Ru(0001) (clean surface), reaction Hf(NMe2)4 → C8H23HfN4* + H* (by C-H scission; Hf(NMe2)4 = tetrakis(dimethylamido)hafnium) at a full inhibitor layer of butanal (bound by butanal → C4H7O* + ½ H2; 3.8 per nm²), supercell area of 1.57 nm²
functional: r²SCAN+rVV10
remark: not checked against measurements; a product has no bond to the surface, and might desorb
reaction energy (from the separated reactants to the adsorbed products): 0.03 eV